First-principles data

HSE06 run on InPt2U (I4/mmm), biaxial ε_∥ = +2%, (001) plane finished: theoretical band gap E_g = 0.00 eV
PBEsol run on Sn4SSeTe2 (Cmmm) finished: average volume per atom = 28.1 Å3/atom
PBEsol run on HfFeMnSi2 (I-4m2) finished: lowest optical phonon frequency at Γ (imaginary shown as negative) = 136.9 cm⁻¹
r2SCAN run on Sc2S3 (Fddd) finished: hole effective mass m_h* harmonically averaged over directions = 0.483 mₑ